## 2H-AlN, complex formed by a Be atom occupying an Al lattice site and a N monovacancy, charge +1, spin 1/2, about Cs symmetry, nucleus: Al with 3 N at 1.82 to 1.83 Å, 3.45 Å from the atom with the most spin
DD-PBE0 on HSE06 geometries results
aluminum-27 nuclear quadrupole coupling eQV_zz/h: 27.4 MHz
integrated spin magnetization in the atom's Voronoi volume: 0.145 electrons